First-principles data

crystal; space group; case; method; remark; result; experimental value
In4Ga3P3As4; Cm, #8; neutral gallium on the arsenic site (Ga_{As}) (site 1 of 4), vs. pure elements, 42 atoms/cell; r2SCAN+rVV10; doubtful: it includes the strain energy of another functional's geometry; energy of formation 2.1 eV; -
Hf4Se7Te; P3m1, #156; phosphorus atom occupying a selenium lattice site (P_{Se}) (site 4 of 7), sublattice concentration 1/21; rev-vdW-DF2; doubtful: the average over energy may be far from the value at the Fermi level itself, and can even change the other way; density of states within about 0.4 eV of the Fermi energy 0.201 states/eV per atom; -
LaPtCu4; F-43m, #216; neutral lanthanum monovacancy (V_{La}), 24 atoms per supercell; r²SCAN; -; density of states within about 0.4 eV of the Fermi energy 0.385 states/eV per atom; -
Mg2CdN2; I4/mmm; (110) surface, 6.6 Å film; r²SCAN; -; "⟨dNN⟩ 2.103 Å; slab thickness d between the centres of the outermost atoms 5.013 Å; minimum atomic pair distance r_min 2.065 Å"; -
MgCd2SSe2; Imm2, #44; (010)-oriented surface, thickness t = 12.6 Å; GW (G0W0@PBEsol); -; theoretical lowest direct band-gap energy E_dir 2.926 eV; -
Ti2W2C3; C2/m; -; r²SCAN; -; average volume per atom 11 A^3/atom; -
Zr5In; P-62m, #189; lead atom occupying an indium lattice site (Pb_{In}), sublattice concentration 1/6; PET-MAD-S 1.6 (machine-learned potential); -; substitutional energy 0.1 eV; -
Ba3LaAg4; P4/mmm; (110) surface, 8.3 Å film; r²SCAN; -; vacuum work function 2.5 eV; -
ScAl2Si; I-4m2, #119; -; HSEsol; -; density of states within about 0.4 eV of the Fermi energy 0.301 states/eV per atom; -
ZrAgAl; I4mm, #107; (110)-oriented surface, thickness t = 10.7 Å; LDA; -; vacuum work function 4.2 eV; -
NaNiO6I; P312, #149; (11-20)-oriented surface, thickness t = 9.9 Å; r2SCAN+rVV10; doubtful: it includes the strain energy of another functional's geometry; γ_surf 1.3 J m-2; -
AgBiF5; C2/c, #15; copper atom occupying a silver lattice site (Cu_{Ag}), sublattice concentration 1/4; PET-OMat-S (machine-learned potential); -; substitutional energy -1.0 eV; -
Mn4IrPt3Sn4; P-43m, #215; -; r²SCAN; -; heat of formation -0.5 eV per atom; -
Cu2InFeSe4; I-42m, #121; (100)-oriented surface, thickness t = 5.6 Å; PET-OMat-S (machine-learned potential); -; γ_surf 0.6 J m-2; -
Mo3Ru2Ni; P-6m2, #187; -; MACE-MPA-0 (machine-learned potential); -; "G_VRH 71.65 GPa; isotropic Young's modulus in the Voigt–Reuss–Hill (VRH) scheme 197.7 GPa; c11 378.3 GPa; c12 246.1 GPa; c13 202.6 GPa; c33 410.6 GPa"; -
Cd2HgTe3; Pmn21, #31; (100)-oriented surface, thickness t = 6.9 Å; r²SCAN; -; ionization potential 5.3 eV; -
Ru2TaNbC3; P-1; -; PET-OMat-S (machine-learned potential); -; average volume per atom 12 A^3/atom; -
Li2TeI6; -; neutral Li-on-Te antisite in a sheet, 63-atom cell; HISS; -; "total spin moment per cell 3 μB; maximum spin magnetic moment on a single atom 0.402 μB"; -
NiAs-type TiSe; P63/mmc, #194; indium atom occupying a titanium lattice site (In_{Ti}), sublattice concentration 1/18; HSE; -; density of states within about 0.4 eV of the Fermi energy 0.374 states/eV per atom; -
Cd2STe; Pmn21, #31; (100)-oriented surface, thickness t = 6.5 Å; HSEsol; -; theoretical energy band gap 2.4 eV; -
Mg3Mn2SnBr18; P-1, #2; -; GGA-PBEsol; doubtful: it relaxed to a cell whose proportions differ from the given one's by over 8%; me* 1.34 m0; -
In3Ga2AlAs6; Pmm2; Ge substituting for Ga, 1 in 4; HSE; doubtful; substitutional energy 1.5 eV; -
CaAgF4; C2/c, #15; neutral silver monovacancy (V_{Ag}), vs. pure elements, 24 atoms/cell; PBEsol+D3(BJ); -; energy of formation 2.5 eV; -
Ni5Sn; Cmmm, #65; (100)-oriented surface, thickness t = 3.7 Å; GGA-PBEsol; -; "⟨dNN⟩ 2.399 Å; slab thickness d between the centres of the outermost atoms 2.873 Å; minimum atomic pair distance r_min 2.337 Å"; -
In3Al2N2P3; Imm2; (010) surface, 7.7 Å film; GGA-PBEsol; -; CBM depth below vacuum 4.4 eV; -
TaH2; -; (111)-oriented slab, t ≈ 10 Å, outermost H atoms replaced with N; vdW-DF3-opt2; -; vacuum work function 5.3 eV; -
IrSnSe; P21/c, #14; -; optB86b-vdW; doubtful: it includes the strain energy of another functional's geometry; heat of formation -0.4 eV per atom; -
MoCuAl4; I4/mmm, #139; germanium atom occupying an aluminum lattice site (Ge_{Al}), sublattice concentration 1/16; LDA; -; density of states within about 0.4 eV of the Fermi energy 0.213 states/eV per atom; -
HfPtS2Se2; P-3m1, #164; neutral hafnium on the platinum site (Hf_{Pt}), 24 atoms per supercell; GW (G0W0@HSE06); -; "theoretical widest DOS gap near the Fermi level EF 1.167 eV; theoretical gap between the highest occupied and lowest unoccupied levels 1.167 eV"; -
Sr2PAt; R-3m; -; DD-r2SCANH; -; "theoretical widest DOS gap near the Fermi level EF 2.778 eV; theoretical gap between the highest occupied and lowest unoccupied levels 2.778 eV"; -
Ta3NbCo12; P-6m2, #187; neutral tantalum monovacancy (V_{Ta}) (site 2 of 2), vs. pure elements, 48 atoms/cell; r²SCAN; doubtful: it includes the strain energy of another functional's geometry; energy of formation 2.1 eV; -
Ca2SnO4; Pbam, #55; -; r2SCAN+D3(BJ)-ATM; -; "theoretical widest DOS gap near the Fermi level EF 3.567 eV; theoretical gap between the highest occupied and lowest unoccupied levels 3.567 eV"; band gap 5.05 eV